First-principles data

Task: estimate the r2SCAN+U shifted to the HSE06 gap result for tetragonal Fe₂SrBa₂O₆ (I4/mmm).
Answer: direct absorption onset at α = 1 μm⁻¹ 3.86 eV, calculated absorption threshold measured from the band-gap energy 0.54 eV, direct absorption onset at α = 10 μm⁻¹ 4.04 eV, optical absorption coefficient for vertical transitions at a wavelength of 589 nm 0.00 per μm and limiting efficiency of a 0.5-micrometre-thick solar cell based on the direct absorption spectrum 0.2 %

Task: estimate the r2SCAN+U shifted to the HSE06 gap result for Mn2InTaO6 (R3).
Answer: direct absorption onset at α = 1 μm⁻¹ 4.02 eV, calculated absorption threshold measured from the band-gap energy 0.30 eV, direct absorption onset at α = 10 μm⁻¹ 4.45 eV, optical absorption coefficient for vertical transitions at a wavelength of 589 nm 0.00 per μm and limiting efficiency of a 0.5-micrometre-thick solar cell based on the direct absorption spectrum 0.1 %

Task: estimate the r2SCAN+rVV10 shifted to the HSE06 gap result for rhombohedral MgNa₃Cs₃Br₈ (R3̄m).
Answer: direct absorption onset at α = 1 μm⁻¹ 5.14 eV, calculated absorption threshold measured from the band-gap energy 0.03 eV, direct absorption onset at α = 10 μm⁻¹ 6.23 eV, optical absorption coefficient for vertical transitions at a wavelength of 589 nm 0.00 per μm and limiting efficiency of a 0.5-micrometre-thick solar cell based on the direct absorption spectrum 0.0 %

Q: What does r2SCAN shifted to the HSE06 gap give for monoclinic GaSrSbO₅ (C2/c)?
A: The direct absorption onset at α = 1 μm⁻¹ is 4.61 eV, the calculated absorption threshold measured from the band-gap energy is 0.48 eV, the direct absorption onset at α = 10 μm⁻¹ is 5.23 eV, the optical absorption coefficient for vertical transitions at a wavelength of 589 nm is 0.00 per μm and the limiting efficiency of a 0.5-micrometre-thick solar cell based on the direct absorption spectrum is 0.0 %.

Task: estimate the r2SCAN+rVV10 shifted to the HSE06 gap result for C24H36F3NO2 (P1).
Answer: direct absorption onset at α = 1 μm⁻¹ 5.57 eV, calculated absorption threshold measured from the band-gap energy 0.22 eV, direct absorption onset at α = 10 μm⁻¹ 5.98 eV, optical absorption coefficient for vertical transitions at a wavelength of 589 nm 0.00 per μm and limiting efficiency of a 0.5-micrometre-thick solar cell based on the direct absorption spectrum 0.0 %

Q: What does r2SCAN+rVV10 shifted to the HSE06 gap give for C3H7NO4 (Pna21)?
A: The direct absorption onset at α = 1 μm⁻¹ is 5.00 eV, the calculated absorption threshold measured from the band-gap energy is 0.08 eV, the direct absorption onset at α = 10 μm⁻¹ is 5.08 eV, the optical absorption coefficient for vertical transitions at a wavelength of 589 nm is 0.00 per μm and the limiting efficiency of a 0.5-micrometre-thick solar cell based on the direct absorption spectrum is 0.0 %.

Task: estimate the r2SCAN shifted to the HSE06 gap result for orthorhombic Bi₃AgO₄Cl₂ (Amm2).
Answer: direct absorption onset at α = 1 μm⁻¹ 3.61 eV, calculated absorption threshold measured from the band-gap energy 0.50 eV, direct absorption onset at α = 10 μm⁻¹ 4.73 eV, optical absorption coefficient for vertical transitions at a wavelength of 589 nm 0.00 per μm and limiting efficiency of a 0.5-micrometre-thick solar cell based on the direct absorption spectrum 0.9 %

Task: estimate the r2SCAN shifted to the HSE06 gap result for monoclinic PrLiO₂ (P2₁/c) (remark: 4f levels left out).
Answer: direct absorption onset at α = 1 μm⁻¹ 5.48 eV, calculated absorption threshold measured from the band-gap energy 0.53 eV, direct absorption onset at α = 10 μm⁻¹ 5.90 eV, optical absorption coefficient for vertical transitions at a wavelength of 589 nm 0.00 per μm and limiting efficiency of a 0.5-micrometre-thick solar cell based on the direct absorption spectrum 0.0 %

Q: What does r2SCAN shifted to the HSE06 gap give for Ti3O3N2 (Cm)?
A: The direct absorption onset at α = 1 μm⁻¹ is 2.97 eV, the calculated absorption threshold measured from the band-gap energy is 0.13 eV, the direct absorption onset at α = 10 μm⁻¹ is 3.08 eV, the optical absorption coefficient for vertical transitions at a wavelength of 589 nm is 0.00 per μm and the limiting efficiency of a 0.5-micrometre-thick solar cell based on the direct absorption spectrum is 4.7 %.

Task: estimate the r2SCAN+rVV10 shifted to the HSE06 gap result for TiP2O6F2 (P-3m1).
Answer: direct absorption onset at α = 1 μm⁻¹ 4.51 eV, calculated absorption threshold measured from the band-gap energy 0.43 eV, direct absorption onset at α = 10 μm⁻¹ 4.86 eV, optical absorption coefficient for vertical transitions at a wavelength of 589 nm 0.00 per μm and limiting efficiency of a 0.5-micrometre-thick solar cell based on the direct absorption spectrum 0.0 %

Task: estimate the r2SCAN shifted to the HSE06 gap result for tetragonal CuAgAsO₄ (I4̄).
Answer: direct absorption onset at α = 1 μm⁻¹ 2.96 eV, calculated absorption threshold measured from the band-gap energy 0.17 eV, direct absorption onset at α = 10 μm⁻¹ 2.97 eV, optical absorption coefficient for vertical transitions at a wavelength of 589 nm 0.00 per μm and limiting efficiency of a 0.5-micrometre-thick solar cell based on the direct absorption spectrum 4.7 %

Q: What does r2SCAN+rVV10 shifted to the HSE06 gap give for C8H11N5O3 (P-1)?
A: The direct absorption onset at α = 1 μm⁻¹ is 4.29 eV, the calculated absorption threshold measured from the band-gap energy is 0.08 eV, the direct absorption onset at α = 10 μm⁻¹ is 4.38 eV, the optical absorption coefficient for vertical transitions at a wavelength of 589 nm is 0.00 per μm and the limiting efficiency of a 0.5-micrometre-thick solar cell based on the direct absorption spectrum is 0.0 %.